| crystal | space group | case | functional | smallest ħω of the three localized N modes in a rigid host lattice [meV] | second-lowest of the three local vibrational mode energies of N (host atoms fixed) [meV] | highest N vibrational frequency ħω in the rigid-lattice approximation [meV] |
|---|---|---|---|---|---|---|
| TiSi2 | Cmcm | N trapped at a vacancy of Si, the lowest of the inequivalent Si sites, N next to 3 Si and 2 Ti | r²SCAN | 60 | 71 | 83 |